Relaxed structures from a DFT study of interstitial Si at the Si core of the Lomer edge dislocation in SiC (F-43m)

They can include metastable forms and reference structures, such as a clean host or a free molecule. Learned potentials proposed many of the starting structures, and made any amorphous part.

The defect in the dipole's cell (C280Si281, charge -1, net moment 1 μB), relaxed in r2SCAN:
561
Lattice="15.3561 -15.482 -1.5404 15.3562 15.482 1.5401 0 0 12.3218" pbc="T T T"
Si 15.261 -13.837 -0.003
C 13.884 -12.653 0.001
C 16.899 -12.742 -0.003
Si 18.834 -9.461 -0.002
Si 15.744 -9.397 0.001
Si 12.735 -9.311 0.001
Si 9.731 -9.197 0.001
C 20.448 -8.376 -0.001
C 14.275 -8.258 0.001
C 17.318 -8.314 0
C 8.193 -8.182 0.001
C 11.27 -8.195 0.001
Si 6.647 -5.142 0.001
Si 9.721 -5.136 0.001
Si 12.729 -5.05 0.001
Si 15.736 -4.989 0.001
Si 18.828 -4.961 0.001
Si 21.969 -4.894 0.001
Si 25.118 -4.887 0.003
C 8.183 -4.15 0.001
C 5.162 -4.057 0.001
C 11.188 -4.027 0.001
C 14.17 -3.9 0.001
C 17.224 -3.866 0.001
C 20.345 -3.801 0.001
C 26.734 -3.798 0.002
C 23.54 -3.702 0.001
Si 6.909 -0.983 0.001
Si 9.342 -0.97 0.001
Si 3.884 -0.871 0.001
Si 12.239 -0.666 0.001
Si 1.016 -0.617 0.001
Si 15.279 -0.583 0.001
Si 18.373 -0.52 0.001
Si 28.681 -0.528 0.001
Si 21.555 -0.368 0.001
Si 25.517 -0.369 0.001
Si 5.818 1.168 1.417
C 8.703 2.59 1.409
C 15.027 -14.921 1.541
Si 14.062 -11.565 1.54
Si 17.105 -11.647 1.535
C 18.756 -10.582 1.535
C 15.655 -10.491 1.541
C 12.672 -10.367 1.542
Si 8.191 -7.167 1.541
Si 11.271 -7.171 1.541
Si 14.285 -7.187 1.541
Si 17.329 -7.202 1.54
Si 20.444 -7.227 1.54
C 6.645 -6.161 1.541
C 9.735 -6.157 1.54
C 12.775 -6.102 1.54
C 15.792 -6.083 1.541
C 18.875 -6.09 1.541
C 21.994 -6.051 1.542
Si 8.17 -3.135 1.533
Si 5.212 -3.018 1.543
Si 11.113 -2.975 1.538
Si 14.049 -2.814 1.542
Si 17.108 -2.763 1.542
Si 20.263 -2.676 1.542
Si 26.81 -2.675 1.543
Si 23.538 -2.546 1.542
C 6.738 -2.034 1.54
C 9.581 -1.992 1.536
C 12.46 -1.746 1.541
C 15.483 -1.671 1.542
C 18.573 -1.617 1.542
C 28.489 -1.625 1.543
C 21.775 -1.485 1.542
C 25.297 -1.486 1.542
Si 2.935 1.548 1.53
Si 10.322 1.525 1.522
Si 13.411 1.614 1.539
Si 16.459 1.664 1.541
Si 19.459 1.759 1.541
Si 27.626 1.755 1.54
Si 22.259 2.087 1.541
Si 24.829 2.086 1.54
C 4.622 2.598 1.533
C 11.769 2.686 1.537
C 14.838 2.765 1.541
C 17.85 2.833 1.541
C 20.714 3.054 1.541
C 26.376 3.054 1.541
C 23.545 3.326 1.541
Si 6.653 5.919 1.535
Si 12.95 6.063 1.548
Si 16.011 6.094 1.542
Si 19.011 6.172 1.541
Si 22.012 6.285 1.541
C 8.218 7.11 1.545
C 14.449 7.192 1.545
C 17.474 7.227 1.542
C 20.473 7.287 1.542
Si 18.982 10.411 1.541
Si 12.903 10.531 1.544
Si 15.976 10.475 1.542
C 17.525 11.543 1.542
C 14.492 11.609 1.542
C 3.804 -1.859 1.581
Si 9.841 6.019 1.566
C 11.358 7.178 1.559
Si 8.291 3.56 3.024
C 6.62 4.726 3.049
Si 15.294 -13.831 3.079
C 13.904 -12.654 3.081
C 16.949 -12.737 3.079
Si 18.829 -9.465 3.077
Si 15.744 -9.399 3.081
Si 12.735 -9.311 3.082
Si 9.731 -9.197 3.081
C 20.442 -8.385 3.076
C 14.274 -8.258 3.082
C 17.316 -8.316 3.08
C 8.193 -8.182 3.081
C 11.27 -8.195 3.081
Si 6.651 -5.144 3.081
Si 9.723 -5.136 3.078
Si 12.73 -5.051 3.079
Si 15.736 -4.989 3.082
Si 18.828 -4.963 3.082
Si 21.968 -4.896 3.083
Si 25.116 -4.888 3.085
C 5.169 -4.06 3.085
C 8.186 -4.149 3.074
C 11.191 -4.029 3.076
C 14.171 -3.9 3.082
C 17.225 -3.867 3.082
C 20.345 -3.802 3.082
C 26.735 -3.797 3.085
C 23.539 -3.702 3.083
Si 6.999 -1.024 3.075
Si 9.321 -0.972 3.073
Si 4.091 -0.735 3.091
Si 12.215 -0.659 3.078
Si 1.077 -0.609 3.079
Si 15.27 -0.581 3.082
Si 18.369 -0.519 3.082
Si 28.705 -0.525 3.081
Si 21.555 -0.368 3.082
Si 25.525 -0.369 3.081
C 5.757 0.303 3.094
C 10.515 0.412 3.065
C 2.73 0.478 3.081
C 13.611 0.521 3.08
C 16.689 0.575 3.082
C 19.775 0.671 3.082
C 27.306 0.67 3.082
C 22.726 1.069 3.081
C 24.359 1.069 3.081
Si 4.888 3.71 3.057
Si 11.534 3.779 3.08
Si 14.647 3.856 3.081
Si 17.68 3.922 3.081
Si 20.621 4.106 3.081
Si 26.475 4.105 3.081
Si 23.548 4.292 3.081
C 9.846 4.812 3.08
C 13.019 4.942 3.085
C 16.096 5.002 3.083
C 19.071 5.117 3.082
C 22.022 5.278 3.082
C 25.075 5.278 3.082
Si 8.198 8.263 3.085
Si 11.32 8.297 3.095
Si 14.414 8.292 3.087
Si 17.449 8.29 3.084
Si 20.466 8.308 3.082
C 9.747 9.443 3.086
C 12.873 9.416 3.091
C 15.939 9.393 3.087
C 18.955 9.367 3.083
Si 17.611 12.597 3.104
Si 14.595 12.705 3.085
C 16.201 13.776 3.086
C 15.047 -14.916 4.622
Si 14.067 -11.565 4.622
Si 17.114 -11.644 4.622
C 18.756 -10.579 4.622
C 15.659 -10.493 4.622
C 12.675 -10.368 4.622
Si 8.193 -7.167 4.621
Si 11.271 -7.17 4.621
Si 14.285 -7.187 4.621
Si 17.329 -7.204 4.622
Si 20.445 -7.234 4.622
C 6.648 -6.161 4.621
C 9.736 -6.155 4.62
C 12.775 -6.101 4.621
C 15.793 -6.084 4.622
C 18.876 -6.094 4.622
C 21.992 -6.056 4.622
Si 8.186 -3.146 4.617
Si 5.239 -3.018 4.623
Si 11.117 -2.982 4.617
Si 14.047 -2.812 4.622
Si 17.106 -2.763 4.622
Si 20.262 -2.675 4.622
Si 26.819 -2.672 4.622
Si 23.54 -2.545 4.622
C 6.757 -2.041 4.62
C 9.596 -2.005 4.611
C 3.887 -1.794 4.633
C 12.455 -1.743 4.62
C 15.479 -1.67 4.622
C 18.571 -1.616 4.622
C 28.509 -1.619 4.622
C 21.775 -1.485 4.622
C 25.305 -1.484 4.622
Si 6.167 1.394 4.595
Si 10.165 1.454 4.613
Si 3.015 1.571 4.615
Si 13.352 1.604 4.62
Si 16.436 1.663 4.621
Si 19.45 1.759 4.621
Si 27.639 1.756 4.621
Si 22.258 2.087 4.621
Si 24.833 2.086 4.621
C 8.244 2.402 4.588
C 4.751 2.636 4.616
C 11.631 2.666 4.619
C 14.788 2.762 4.621
C 17.832 2.833 4.622
C 20.709 3.052 4.622
C 26.383 3.052 4.622
C 23.546 3.325 4.621
Si 6.638 5.899 4.61
Si 9.783 5.944 4.624
Si 12.925 6.048 4.626
Si 15.999 6.091 4.623
Si 19.006 6.171 4.622
Si 22.011 6.284 4.622
C 8.198 7.088 4.619
C 11.319 7.137 4.627
C 14.431 7.182 4.625
C 17.466 7.222 4.623
C 20.471 7.285 4.622
Si 18.987 10.408 4.626
Si 12.904 10.533 4.628
Si 15.977 10.474 4.633
C 17.527 11.537 4.641
C 14.496 11.611 4.628
Si 15.294 -13.831 6.164
C 13.904 -12.654 6.162
C 16.949 -12.737 6.164
Si 18.829 -9.465 6.167
Si 15.744 -9.399 6.162
Si 12.735 -9.311 6.162
Si 9.731 -9.197 6.161
C 20.442 -8.385 6.167
C 14.274 -8.258 6.162
C 17.316 -8.316 6.163
C 8.194 -8.182 6.161
C 11.27 -8.194 6.161
Si 6.656 -5.144 6.161
Si 9.727 -5.137 6.162
Si 12.731 -5.051 6.162
Si 15.736 -4.989 6.162
Si 18.829 -4.963 6.162
Si 21.969 -4.896 6.161
Si 25.118 -4.888 6.159
C 8.191 -4.15 6.162
C 5.175 -4.059 6.161
C 11.193 -4.028 6.162
C 14.171 -3.899 6.162
C 17.225 -3.867 6.161
C 20.345 -3.802 6.161
C 26.74 -3.796 6.16
C 23.541 -3.702 6.161
Si 7.025 -1.035 6.161
Si 9.331 -1.005 6.162
Si 4.145 -0.704 6.162
Si 12.207 -0.661 6.162
Si 1.102 -0.599 6.162
Si 15.264 -0.581 6.162
Si 18.366 -0.519 6.162
Si 28.717 -0.523 6.162
Si 21.555 -0.368 6.162
Si 25.529 -0.368 6.162
C 5.864 0.362 6.162
C 10.494 0.396 6.162
C 2.772 0.495 6.162
C 13.596 0.522 6.162
C 16.681 0.577 6.162
C 19.771 0.672 6.162
C 27.315 0.671 6.162
C 22.727 1.069 6.162
C 24.362 1.069 6.162
Si 8.21 3.556 6.162
Si 4.901 3.737 6.162
Si 11.493 3.765 6.162
Si 14.627 3.854 6.162
Si 17.672 3.922 6.162
Si 20.618 4.105 6.162
Si 26.477 4.105 6.162
Si 23.548 4.291 6.162
C 6.604 4.747 6.162
C 9.801 4.78 6.162
C 12.993 4.927 6.162
C 16.083 4.997 6.162
C 19.066 5.114 6.162
C 22.021 5.277 6.162
C 25.076 5.277 6.162
Si 8.191 8.25 6.162
Si 11.305 8.279 6.163
Si 14.408 8.286 6.164
Si 17.448 8.287 6.163
Si 20.468 8.306 6.162
C 9.741 9.435 6.162
C 12.865 9.407 6.163
C 15.936 9.387 6.167
C 18.956 9.363 6.164
Si 17.659 12.633 6.168
Si 14.617 12.715 6.163
C 16.239 13.794 6.164
C 15.027 -14.921 7.702
Si 14.062 -11.564 7.703
Si 17.105 -11.647 7.708
C 18.756 -10.582 7.709
C 15.655 -10.491 7.702
C 12.672 -10.367 7.701
Si 8.194 -7.167 7.702
Si 11.271 -7.17 7.703
Si 14.285 -7.186 7.702
Si 17.329 -7.202 7.703
Si 20.445 -7.228 7.704
C 6.649 -6.161 7.702
C 9.736 -6.154 7.703
C 12.776 -6.101 7.703
C 15.793 -6.083 7.702
C 18.876 -6.09 7.702
C 21.994 -6.051 7.701
Si 8.186 -3.146 7.707
Si 5.239 -3.018 7.7
Si 11.117 -2.982 7.707
Si 14.047 -2.812 7.702
Si 17.106 -2.763 7.702
Si 20.263 -2.676 7.701
Si 26.82 -2.674 7.7
Si 23.541 -2.546 7.701
C 6.757 -2.041 7.703
C 9.596 -2.006 7.713
C 3.887 -1.795 7.69
C 12.455 -1.743 7.703
C 15.479 -1.67 7.702
C 18.571 -1.616 7.701
C 28.509 -1.62 7.7
C 21.776 -1.485 7.701
C 25.306 -1.485 7.701
Si 6.167 1.394 7.728
Si 10.165 1.453 7.711
Si 3.015 1.57 7.709
Si 13.352 1.604 7.704
Si 16.436 1.663 7.703
Si 19.45 1.759 7.702
Si 27.639 1.756 7.703
Si 22.258 2.087 7.702
Si 24.833 2.086 7.702
C 8.244 2.402 7.736
C 4.75 2.635 7.707
C 11.631 2.666 7.705
C 14.788 2.762 7.703
C 17.832 2.833 7.702
C 20.709 3.052 7.702
C 26.383 3.052 7.702
C 23.546 3.325 7.702
Si 6.637 5.899 7.715
Si 9.783 5.944 7.7
Si 12.924 6.046 7.699
Si 15.999 6.089 7.701
Si 19.007 6.17 7.702
Si 22.012 6.284 7.702
C 8.198 7.088 7.705
C 11.319 7.136 7.697
C 14.43 7.178 7.7
C 17.467 7.22 7.701
C 20.472 7.284 7.701
Si 18.994 10.41 7.701
Si 12.91 10.535 7.698
Si 15.988 10.481 7.701
C 14.506 11.615 7.7
C 17.547 11.553 7.701
Si 15.261 -13.837 9.246
C 13.884 -12.653 9.242
C 16.899 -12.742 9.245
Si 18.834 -9.461 9.245
Si 15.744 -9.397 9.243
Si 12.735 -9.311 9.242
Si 9.731 -9.197 9.242
C 20.448 -8.376 9.244
C 14.274 -8.257 9.242
C 17.318 -8.314 9.243
C 8.194 -8.181 9.242
C 11.27 -8.194 9.242
Si 6.652 -5.144 9.243
Si 9.723 -5.136 9.246
Si 12.73 -5.051 9.245
Si 15.736 -4.989 9.242
Si 18.828 -4.961 9.242
Si 21.97 -4.894 9.241
Si 25.12 -4.887 9.239
C 5.17 -4.06 9.239
C 8.186 -4.149 9.249
C 11.191 -4.029 9.248
C 14.171 -3.9 9.242
C 17.225 -3.866 9.242
C 20.346 -3.801 9.242
C 26.738 -3.798 9.24
C 23.542 -3.702 9.241
Si 6.999 -1.024 9.248
Si 4.09 -0.736 9.233
Si 12.215 -0.659 9.246
Si 1.077 -0.609 9.245
Si 15.271 -0.582 9.242
Si 18.369 -0.519 9.242
Si 28.705 -0.526 9.242
Si 21.555 -0.368 9.242
Si 25.525 -0.369 9.242
C 5.757 0.303 9.23
C 2.729 0.478 9.242
C 13.611 0.521 9.244
C 16.689 0.575 9.242
C 19.775 0.671 9.242
C 27.306 0.669 9.242
C 22.726 1.069 9.242
C 24.359 1.069 9.242
Si 11.534 3.778 9.244
Si 14.647 3.856 9.243
Si 17.68 3.922 9.243
Si 20.621 4.106 9.242
Si 26.475 4.105 9.242
Si 23.549 4.292 9.242
C 9.846 4.811 9.244
C 13.019 4.941 9.239
C 16.096 5.001 9.241
C 19.071 5.116 9.242
C 22.023 5.278 9.242
C 25.075 5.278 9.242
Si 8.198 8.263 9.239
Si 11.321 8.296 9.228
Si 14.415 8.29 9.235
Si 17.451 8.288 9.239
Si 20.469 8.306 9.241
C 9.749 9.443 9.237
C 12.875 9.416 9.233
C 15.941 9.389 9.235
C 18.958 9.364 9.239
Si 17.659 12.633 9.235
Si 14.617 12.713 9.24
C 16.239 13.793 9.239
Si 9.321 -0.972 9.251
C 10.515 0.411 9.259
Si 8.291 3.559 9.3
Si 4.887 3.71 9.267
C 6.62 4.726 9.275
C 3.804 -1.86 10.743
C 14.977 -14.928 10.782
Si 14.059 -11.565 10.782
Si 17.1 -11.649 10.782
C 18.765 -10.578 10.782
C 15.653 -10.489 10.782
C 12.671 -10.366 10.782
Si 8.191 -7.167 10.783
Si 11.271 -7.171 10.783
Si 14.285 -7.187 10.783
Si 17.329 -7.201 10.782
Si 20.447 -7.224 10.782
C 6.646 -6.16 10.783
C 9.735 -6.157 10.784
C 12.775 -6.102 10.784
C 15.792 -6.083 10.782
C 18.876 -6.088 10.782
C 21.997 -6.049 10.782
Si 8.17 -3.136 10.791
Si 5.212 -3.018 10.78
Si 11.113 -2.975 10.786
Si 14.049 -2.814 10.782
Si 17.108 -2.763 10.782
Si 20.263 -2.675 10.782
Si 26.811 -2.676 10.781
Si 23.539 -2.546 10.782
C 6.738 -2.035 10.783
C 9.581 -1.993 10.788
C 12.46 -1.746 10.783
C 15.483 -1.671 10.782
C 18.573 -1.617 10.782
C 28.49 -1.626 10.781
C 21.776 -1.485 10.782
C 25.298 -1.487 10.782
Si 2.935 1.548 10.793
Si 10.322 1.524 10.803
Si 13.411 1.614 10.785
Si 16.459 1.664 10.783
Si 19.459 1.759 10.783
Si 27.626 1.755 10.783
Si 22.259 2.087 10.782
Si 24.829 2.086 10.783
C 4.621 2.598 10.791
C 11.769 2.686 10.787
C 14.838 2.765 10.783
C 17.85 2.833 10.783
C 20.714 3.054 10.782
C 26.376 3.054 10.782
C 23.546 3.325 10.782
Si 6.653 5.919 10.789
Si 9.841 6.018 10.758
Si 12.95 6.062 10.776
Si 16.011 6.093 10.781
Si 19.012 6.172 10.782
Si 22.013 6.285 10.782
C 8.218 7.109 10.778
C 11.359 7.178 10.764
C 14.449 7.191 10.778
C 17.474 7.226 10.781
C 20.475 7.286 10.782
Si 18.988 10.408 10.778
Si 12.906 10.532 10.777
Si 15.979 10.473 10.772
C 17.528 11.536 10.763
C 14.498 11.61 10.777
Si 5.818 1.169 10.907
C 8.704 2.589 10.916
C 5.397 0.053 12.322
C 2.618 0.447 12.323
C 10.56 0.401 12.323
C 13.632 0.519 12.323
C 16.699 0.573 12.323
C 19.779 0.67 12.323
C 27.286 0.667 12.323
C 22.724 1.07 12.323
C 24.354 1.069 12.323
Si 7.667 1.592 12.323
Si 4.897 3.696 12.323
Si 8.537 3.831 12.323
Si 11.605 3.803 12.323
Si 14.674 3.86 12.323
Si 17.692 3.923 12.323
Si 20.625 4.106 12.323
Si 26.474 4.106 12.323
Si 23.549 4.292 12.323
C 6.683 4.761 12.323
C 9.99 4.977 12.323
C 13.065 4.962 12.323
C 16.114 5.007 12.323
C 19.078 5.118 12.323
C 22.025 5.279 12.323
C 25.075 5.279 12.323
Si 8.204 8.267 12.323
Si 11.324 8.298 12.322
Si 14.418 8.292 12.321
Si 17.451 8.291 12.322
Si 20.467 8.308 12.322
C 9.752 9.444 12.322
C 12.876 9.416 12.322
C 15.942 9.394 12.32
C 18.956 9.368 12.321
Si 17.611 12.597 12.3
Si 14.595 12.705 12.32
C 16.201 13.775 12.318
